Simulation summary

crystal & system & method & remark & result \\
\hline
amorphous In-Zn-O with In:Zn = 1:3 & O atom (bonded to 2 In and 1 Zn; 2.82 Å from the defect) at an O vacancy (charge 0; the missing O was bonded to 4 Zn; nearest metals Zn at 1.5 Å, Zn at 1.9 Å, Zn at 2.2 Å, Zn at 2.3 Å and Zn at 3.3 Å) & r2SCAN & such values missed their lab check; a learned potential made the glass; includes a lasting rearrangement of the glass & ¹⁷O QCC (C_Q) 3.85 MHz; EFG asymmetry parameter η 0.54 \\
amorphous Ga-Zn-O with Ga:Zn = 1:5 & O atom (bonded to 4 Zn; 3.81 Å from the defect) at interstitial H (charge -1; as H on metal; nearest metals Zn at 1.6 Å, Zn at 1.8 Å, Zn at 2.6 Å, Ga at 2.9 Å and Zn at 3.2 Å) & r2SCAN & such values missed their lab check; a learned potential made the glass; usually not the lowest form at this charge & ¹⁷O QCC (C_Q) 2.74 MHz; EFG asymmetry parameter η 0.63 \\
InGaZnO$_{4}$ (amorphous) & O atom (bonded to 3 In and 1 Ga; 2.55 Å from the defect) at interstitial H (charge -1; as H on metal; nearest metals In at 1.9 Å, Zn at 2.1 Å, Ga at 2.1 Å, Zn at 2.3 Å and In at 3.1 Å) & r2SCAN & such values missed their lab check; a learned potential made the glass; usually not the lowest form at this charge & ¹⁷O QCC (C_Q) 1.66 MHz; EFG asymmetry parameter η 0.84 \\
amorphous InGaZnO_x (In/Ga/Zn molar ratio 1/3/6) & O atom (bonded to 1 In, 1 Ga and 1 Zn; to 1 In and 2 Ga without the defect; 3.18 Å from the defect) at an O vacancy holding one H (charge +1; as H on metal; the missing O was bonded to 2 In, 1 Ga and 1 Zn; nearest metals In at 1.8 Å, Zn at 2.2 Å, Ga at 2.2 Å, In at 2.5 Å and Zn at 3.4 Å) & LAK on r2SCAN geometries & such values missed their lab check; a learned potential made the glass; includes a lasting rearrangement of the glass & ¹⁷O QCC (C_Q) 3.45 MHz \\